Calculated properties

TiNiGe2 (space group Pmn2_1, #31)
functional: MACE-MPA-0 (machine-learned potential)
remark: without LO-TO splitting
top zone-centre optical mode: 246 cm-1

Ga3Al2As4P (space group Cm)
functional: PBE+D3(BJ)
hole effective mass m_h* harmonically averaged over directions: 0.172 m₀
mixing energy relative to Ga3Al2P5 and Ga3Al2As5 in the Cm structure: 5.422 meV atom⁻¹

GaAlN2 (space group P3m1), (11-20) surface, 4.7 Å film
functional: DFT-LDA
computed smallest direct gap: 1.588 eV

AgCuNiSn (space group F-43m)
functional: PET-MAD-S 1.6 (machine-learned potential)
V/N: 15 Å3/atom